We ran r²SCAN on TaMo in P4/nmm and found that its energy of formation is -0.14 eV/atom.
We ran r²SCAN on Zr5Al3C (zirconium aluminum carbide) in #193 and found that its phonon-limited resistivity at 300 K along the best direction in r2SCAN, with any correction for spin-orbit coupling is 46.58 μΩ cm.
When the (111) surface of Hf2ZnGe2As2 in P-4m2 is calculated with r²SCAN, the work function is 4.30 eV.
When P2 S3 in #14 (temperature: 300) is calculated with r2SCAN+rVV10, the lattice thermal conductivity along c at 300 K by the Boltzmann equation in r2SCAN is 9.11 W/(m K).
When CdBeS2 (cadmium beryllium sulfide) in #122 is calculated with HSE06, the net moment is 0.00 μB/atom.
We ran r²SCAN on AlS in P2/m (temperature: 300) and found that its lattice thermal conductivity in its best direction at 300 K by the Boltzmann equation in r2SCAN is 20.08 W/(m K), its mean lattice thermal conductivity with one isotope of each element at 300 K by the Boltzmann equation in r2SCAN is 11.45 W/(m K), its share of the heat-carrying phonons' scattering that is by four-phonon collisions at 300 K by the Boltzmann equation in r2SCAN is 7.3 %, its free path beyond which half of the heat is carried at 300 K by the Boltzmann equation in r2SCAN is 56.9 nm, its lattice thermal conductivity along a at 300 K by the Boltzmann equation in r2SCAN is 9.02 W/(m K) and its lattice thermal conductivity along b at 300 K by the Boltzmann equation in r2SCAN is 20.08 W/(m K).
When ScHf4C6 (scandium hafnium carbide) in #139 is calculated with r²SCAN, the volume is 12.4 Å³/atom.
We ran time-dependent r2SCAN on Ir2B (iridium boride) in #136 and found that its main peak of electron energy loss by TDDFT is 30.1 eV.
We ran r²SCAN on the (001) surface of Hf4SnGe3Te4 in P-42m and found that its surface energy is 0.07 J/m2.
We ran r2SCAN+rVV10 on ordered Hg0.25Zn0.75Sb2 in #4 (temperature: 300) and found that its lattice thermal conductivity in its best direction at 300 K by the Boltzmann equation in r2SCAN is 2.69 W/(m K), its mean lattice thermal conductivity with one isotope of each element at 300 K by the Boltzmann equation in r2SCAN is 2.55 W/(m K), its share of the heat-carrying phonons' scattering that is by four-phonon collisions at 300 K by the Boltzmann equation in r2SCAN is 13.6 %, its free path beyond which half of the heat is carried at 300 K by the Boltzmann equation in r2SCAN is 193.6 nm, its lattice thermal conductivity along a at 300 K by the Boltzmann equation in r2SCAN is 2.64 W/(m K) and its lattice thermal conductivity along b at 300 K by the Boltzmann equation in r2SCAN is 2.69 W/(m K).
We ran Boltzmann equation in PET-OMat, on a structure that the potential relaxed and DFT didn't on Ni2V2O7 (nickel vanadium oxide) in #14 (temperature: 300) and found that its mean lattice thermal conductivity at 300 K by the Boltzmann equation in a learned potential is 5.83 W/(m K), its lattice thermal conductivity in its best direction at 300 K by the Boltzmann equation in a learned potential is 6.34 W/(m K), its lattice thermal conductivity in its worst direction at 300 K by the Boltzmann equation in a learned potential is 5.14 W/(m K), its ratio of the best direction's lattice thermal conductivity to the worst's at 300 K by the Boltzmann equation in a learned potential is 1.23, its mean lattice thermal conductivity with one isotope of each element at 300 K by the Boltzmann equation in a learned potential is 5.86 W/(m K) and its mean width of the phonons, as a share of their frequency, at 300 K by the Boltzmann equation in a learned potential is 1.83 %.
When Ca3 F2 Nb2 O8 Ta2 in #11 (temperature: 300) is calculated with Boltzmann equation in r2SCAN, the mean width of the phonons, as a share of their frequency, in r2SCAN at 300 K is 0.8 % and the share of the lattice thermal conductivity that is tunnelling between modes at 300 K by the Boltzmann equation in r2SCAN is 7.37 %.
We ran linear response in r2SCAN on NiAlSi (nickel aluminum silicide) in #216 (spin-orbit: if heavy) and found that its electron-phonon coupling λ is 0.37.
When Ag2MgSnS4 (silver magnesium tin sulfide) in #82 is calculated with r²SCAN, the net moment is 0.00 μB/atom.
When Ag1 Bi1 P2 Se6 in #149 is calculated with r2SCAN, static, by perturbation theory, the powder-averaged static d is 61.79 pm/V and the largest static d for like polarisations is 89.54 pm/V.
We ran HSE06, with r2SCAN's spin-orbit correction and a shift set by hand on GaAlN2 in Pmn21 (wavelength: 248, thickness: 2000, diameter: 50, bias: 3, gap: HSE06, bands: semilocal, shift: 0.74) (remark: with an input set by hand) and found that its calculated band gap in the photodiode is 4.80 eV.
When ZnIn2SnP4 (zinc indium tin phosphide) in #121 is calculated with a model fitted to full electron-phonon transport (PBEsol, on bands fitted to HSE06's), the best power factor with electrons, as a mean over directions, by a model fitted to full matrix elements is 17 μW/(cm K²).
When NaSr2SbO in P4/mmm is calculated with G0W0 with spin-orbit coupling, the calculated band gap is 1.42 eV.
We ran r2SCAN+D4 on the (101) surface of TeO2 in P212121 and found that its surface energy is 0.61 J/m2.
In experiments on ZnAs2 (P21/c), the bulk modulus is 56 GPa. We ran r2SCAN+rVV10 on ZnAs2 in P41212 and found that its bulk modulus is 64 GPa.
When orthorhombic MnGeN2 is calculated with r²SCAN, the bulk modulus is 167 GPa.
When the (11-24) surface plane of DyTaB4 (dysprosium tantalum boride) in #191 is calculated with r²SCAN, the work function is 3.57 eV.
We ran HSE06 on Ga1 Si1 Te1 in #166 and found that its calculated least direct gap is 1.50 eV.
We ran r²SCAN on Li2CuAl in F-43m and found that its phonon-limited resistivity at 300 K is 6.3 μΩ cm.
We ran r²SCAN on Y2GeO5 in C2/c and found that its lattice thermal conductivity in its best direction at 300 K by the Boltzmann equation in r2SCAN is 3.37 W/(m K).
We ran G0W0 from r2SCAN on the Li-Ca-Tl compound LiCa4Tl3 in #166 and found that its lifetime of electrons at 2 eV by G0W0 is 7.3 fs, its inelastic mean free path of electrons at 2 eV by G0W0 is 2.2 nm, its inelastic mean free path of electrons at 5 eV by G0W0 is 0.4 nm, its lifetime of holes at 2 eV by G0W0 is 2.4 fs and its inelastic mean free path of holes at 2 eV by G0W0 is 1.0 nm.
We ran r2SCAN+U with independent particles and r2SCAN+U's gap, at long wavelengths on Ta2V4O9 (tantalum vanadium oxide) in #167 and found that its long-wave birefringence by independent particles is 0.095 and its long-wave refractive index by independent particles is 2.83.
We ran r²SCAN on Ti6In2N (titanium indium nitride) in #139 and found that its energy of formation is -0.63 eV/atom.
When the (021) surface plane of Sc2WB6 (scandium tungsten boride) in #55 is calculated with r²SCAN, the work function is 3.87 eV.
When Cu32 Ga1 Ge3 Li16 Si12 in #229 is calculated with r²SCAN, the volume is 11.8 Å³/atom.
We ran r²SCAN on LuYN2 in R-3m and found that its bulk modulus is 177 GPa.
When the Li-Mg-Hf compound LiMgHf in #129 is calculated with r²SCAN, the bulk modulus is 39 GPa.